Within DFT (r2SCAN), ZrNi$_2$RuBe$_2$(130) surface [Cmmm, orthorhombic] (without spin polarization) is found to have a surface formation energy of 2.4 J m-2.

PdInSn(111) surface [Fmmm, orthorhombic] was studied in DFT (r2SCAN), where its surface formation energy equals 0.7 J m-2.

YCuIn(20$\bar{2}$1) surface [P$\bar{6}$2m, hexagonal] was studied in DFT (r2SCAN), where its surface formation energy equals 1.3 J m-2.

NbV$_2$W$_7$(11$\bar{2}$) surface [P2/m, monoclinic] was studied in DFT (r2SCAN), where its surface formation energy equals 3.3 J m-2.

Within DFT (r2SCAN), Hf$_{10}$NiSnSb$_4$(100) surface [I422, tetragonal] (without spin polarization) is found to have a surface formation energy of 1.5 J m-2.

Within DFT (r2SCAN), the (011) surface of Na3CuTa4O12 [Pm] (remark: perhaps lowered by a distortion) is found to have a surface formation energy of 1.3 J m-2.

Ta$_4$Ga$_2$N(110) surface [P4/mmm, tetragonal] was studied in DFT (r2SCAN), where its surface formation energy equals 1.8 J m-2.

BeZnGa$_4$SnGeP$_8$(110) surface [P$\bar{4}$2m, tetragonal] was studied in DFT (r2SCAN), where its surface formation energy equals 0.9 J m-2.

Zr$_3$Ta$_2$SiB$_8$(10$\bar{1}$3) surface [P$\bar{6}$m2, hexagonal] was studied in DFT (r2SCAN), where its surface formation energy equals 3.0 J m-2.

Within DFT (r2SCAN), Hf$_6$PtAlSb(21$\bar{3}$1) surface [P$\bar{6}$, hexagonal] is found to have a surface formation energy of 2.0 J m-2.

Within DFT (r2SCAN), MnFe$_6$CoRhPt(105) surface [P4mm, tetragonal] is found to have a surface formation energy of 2.3 J m-2.

ErReB$_4$(010) surface [Pbam, orthorhombic] was studied in DFT (r2SCAN), where its surface formation energy equals 2.8 J m-2.

Hf$_6$NiGaSb(10$\bar{1}$0) surface [P$\bar{6}$, hexagonal] (without spin polarization) was studied in DFT (r2SCAN), where its surface formation energy equals 1.9 J m-2.

Within DFT (r2SCAN), Ca$_3$MgHf$_2$Zr$_2$O$_{12}$(100) surface [P4$_2$/n, tetragonal] is found to have a surface formation energy of 1.3 J m-2.

Within DFT (r2SCAN), YMgPt(11$\bar{2}$0) surface [P$\bar{6}$2m, hexagonal] is found to have a surface formation energy of 1.1 J m-2.

Within DFT (r2SCAN), the (230) surface of CdIn2GeN4 [Pmn21] is found to have a surface formation energy of 1.5 J m-2.

Within DFT (r2SCAN), Tc$_4$N(112) surface [C2/m, monoclinic] is found to have a surface formation energy of 2.0 J m-2.

Within DFT (r2SCAN), NaLa$_2$CuGa$_2$Ta$_2$O$_{12}$(001) surface [P4$_2$/n, tetragonal] (remark: may be polar) is found to have a surface formation energy of 1.3 J m-2.

The (112) surface of LaYScAlO6 [Pc] was studied in DFT (r2SCAN), where its surface formation energy equals 1.4 J m-2.

The (110) surface of PbGe15O32 [Cmmm] was studied in DFT (r2SCAN), where its surface formation energy equals 1.0 J m-2.

rock-salt PaN(211) surface was studied in DFT (r2SCAN), where its surface formation energy equals 2.2 J m-2.

Within DFT (r2SCAN), Hf$_6$Al$_2$O(111) surface [Fm$\bar{3}$m, cubic] is found to have a surface formation energy of 1.6 J m-2.

Within DFT (r2SCAN), Zr$_3$P(211) surface [P4$_2$/n, tetragonal] is found to have a surface formation energy of 1.9 J m-2.

ZnCr$_5$Se$_8$(311) surface [F$\bar{4}$3m, cubic] was studied in DFT (r2SCAN), where its surface formation energy equals 0.7 J m-2.